Computed values

- α-cristobalite SiO2(101) with 4.9 Cl per nm², etch step (*O)3SiCl + HF(g) + H2O(g) → (*O)3SiF + HCl(g) + H2O(g) (HF replacing Cl, with H2O as the proton's relay), 1.63 nm² cell: RPBE//r²SCAN+rVV10 (remark: not checked against measurements) combined adsorption energy E_ads of both molecules in the pre-reaction complex (negative if favourable) -0.09 eV, ΣE(isolated products) − ΣE(isolated reactants) -0.58 eV, reaction energy from separated reactants to adsorbed products -0.51 eV, combined desorption energy of the two volatile products -0.07 eV